DFT (LDA) gives a (010)-oriented surface of NiTi (Pnma, no. 62) (8.1 Å thick) a density of states within about 0.2 eV of the Fermi energy of 1.195 states/eV per atom.

optPBE-vdW predicts that the (001) surface of orthorhombic LuFeO3 (Pnma) (10.1 Å film) has a density of states within about 0.2 eV of the Fermi energy of 0.626 states/eV per atom, a spin polarization ratio near the Fermi energy of -44.17 % and a maximum spin magnetic moment on a single atom of 3.729 μB.

hybrid DFT (HSE06) gives NiAs-type aluminum monophosphide a density of states within about 0.2 eV of the Fermi energy of 0.088 states/eV per atom.

hybrid DFT (HSE06) gives MnRh2Al (Fm-3m, no. 225) a density of states within about 0.2 eV of the Fermi energy of 0.282 states/eV per atom, a spin polarization ratio near the Fermi energy of 10.76 % and a maximum spin magnetic moment on a single atom of 4.183 μB.

r2SCAN+SOC gives Hf3ZrCN2 (R3m, no. 160) a density of states within about 0.2 eV of the Fermi energy of 0.519 states/eV per atom.

DFT-PBEsol gives the (110) surface of Rh3Pd (P4/mmm) (3.8 Å film) a density of states within about 0.2 eV of the Fermi energy of 2.367 states/eV per atom.

DFT (LDA) gives LaTi2Ga4 (I4/mmm, no. 139) a density of states within about 0.2 eV of the Fermi energy of 0.906 states/eV per atom.

hybrid DFT (HSE06) gives a (001)-oriented surface of Mg8AuAl2 (Immm, no. 71) (21.4 Å thick) a density of states within about 0.2 eV of the Fermi energy of 0.328 states/eV per atom.

DFT (r2SCAN) predicts that a (11-20)-oriented surface of NiCuAl2 (R3m, no. 160) (8.2 Å thick) has a density of states within about 0.2 eV of the Fermi energy of 0.522 states/eV per atom.

r2SCAN+rVV10 predicts that TiNi2Cu (Pmmn, no. 59) has a density of states within about 0.2 eV of the Fermi energy of 0.511 states/eV per atom.

PBEsol+SOC gives a (001) slab of ZrTiSi (ca. 7 Å thick, in the ordered crystal's own setting, outermost Zr sites occupied by V) a density of states within about 0.2 eV of the Fermi energy of 0.879 states/eV per atom, a maximum spin magnetic moment on a single atom of 0.475 μB and a magnitude of the largest atomic orbital magnetic moment of 0.003 μB.

r2SCAN+SOC predicts that the (110) surface of HfNb2CN2 (I4mm) (6.7 Å film) has a density of states within about 0.2 eV of the Fermi energy of 0.343 states/eV per atom.

DFT (LDA) predicts that a (110)-oriented surface of TiAgCuAl (P4mm, no. 99) (8.0 Å thick) has a density of states within about 0.2 eV of the Fermi energy of 0.896 states/eV per atom.

DFT-PBEsol predicts that a (100) film of CuBiO3 (about 10 Å thick (on the ordered crystal's own axes)) has a density of states within about 0.2 eV of the Fermi energy of 0.483 states/eV per atom.

SOGGA gives a (101)-oriented surface of V2Mn3Al (P4/mmm, no. 123) (8.2 Å thick) (remark: doubtful) a density of states within about 0.2 eV of the Fermi energy of 0.806 states/eV per atom, a spin polarization ratio near the Fermi energy of -27.14 % and a maximum spin magnetic moment on a single atom of 3.528 μB.

DFT-PBEsol gives a (001)-oriented surface of perovskite NaOsO3 (10.6 Å thick) a density of states within about 0.2 eV of the Fermi energy of 0.415 states/eV per atom.

DFT-PBEsol predicts that a (110)-oriented surface of Au5Zn4Ge (P4/mmm, no. 123) (4.5 Å thick) (remark: doubtful) has a density of states within about 0.2 eV of the Fermi energy of 0.302 states/eV per atom.

AM05 gives a (100)-oriented surface of CaAgCuSi2 (I-4m2, no. 119) (8.2 Å thick) a density of states within about 0.2 eV of the Fermi energy of 0.336 states/eV per atom.

hybrid DFT (HSE06) predicts that a (100)-oriented surface of Hf2CoGe2 (P4/mbm, no. 127) (9.3 Å thick) has a density of states within about 0.2 eV of the Fermi energy of 0.272 states/eV per atom.

v2-sregTM gives a (110)-oriented surface of MgYPdAg (F-43m, no. 216) (12.0 Å thick) a density of states within about 0.2 eV of the Fermi energy of 0.664 states/eV per atom.

DFT-PBEsol gives a (100)-oriented surface of YTiNbIr2 (I-4m2, no. 119) (6.5 Å thick) a density of states within about 0.2 eV of the Fermi energy of 1.089 states/eV per atom.

DFT-PBEsol gives a (11-20)-oriented surface of Zr2O (P-3m1, no. 164) (6.5 Å thick) a density of states within about 0.2 eV of the Fermi energy of 0.816 states/eV per atom.

r2SCAN+SOC gives a (001)-oriented surface of Pt5P2 (C2/c, no. 15) (3.7 Å thick) (remark: doubtful) a density of states within about 0.2 eV of the Fermi energy of 0.530 states/eV per atom.

HISS gives a (100)-oriented surface of TaRhNiZn (I-4m2, no. 119) (3.9 Å thick) a density of states within about 0.2 eV of the Fermi energy of 0.367 states/eV per atom.

DFT (r2SCAN) gives niobium(IV) oxide (P-1, no. 2) a density of states within about 0.2 eV of the Fermi energy of 0.237 states/eV per atom.

r2SCAN-L predicts that a (100) slab of Ca2Ni2Ge (ca. 9 Å thick, in the ordered crystal's own setting, outermost Ca sites occupied by Ba) has a density of states within about 0.2 eV of the Fermi energy of 0.640 states/eV per atom.

DFT (LDA) predicts that Ti3VAl2N2 (P3m1, no. 156) has a density of states within about 0.2 eV of the Fermi energy of 0.537 states/eV per atom.

r2SCAN+D3(BJ)-ATM predicts that MgScS2 (R-3m, no. 166) has a density of states within about 0.2 eV of the Fermi energy of 0.415 states/eV per atom and an average vF of 4.722 10⁵ m/s.

hybrid DFT (HSE06) gives a (001)-oriented surface of ScNiGa2 (Cmcm, no. 63) (12.8 Å thick) a density of states within about 0.2 eV of the Fermi energy of 0.386 states/eV per atom.

MS1 predicts that SrRuIrGa2 (I-4m2, no. 119) has a density of states within about 0.2 eV of the Fermi energy of 0.741 states/eV per atom.

DFT (r2SCAN) predicts that a (11-20) slab of CsPtF6 (ca. 8 Å thick, in the ordered crystal's own setting, outermost F sites occupied by Br) has a density of states within about 0.2 eV of the Fermi energy of 0.696 states/eV per atom.

DFT (r2SCAN) predicts that a (11-20)-oriented surface of Zn2InSb2 (P-3m1, no. 164) (4.3 Å thick) has a density of states within about 0.2 eV of the Fermi energy of 0.348 states/eV per atom.